Computed values

Compound, Theory, Remark, log10 of the thermal desorption rate constant k_des in s⁻¹ at 200 °C, log10 of the thermal desorption rate constant k_des in s⁻¹ at 300 °C, log10 of the thermal desorption rate constant k_des in s⁻¹ at 400 °C
AlHCl2 on the (111) surface of nickel, detailed balance with unit sticking on RPBE//rev-vdW-DF2, "the same calculation in rev-vdW-DF2 missed its lab check on binding energies; some starts fell apart, so it may be short-lived", 10.1, 11.1, 11.8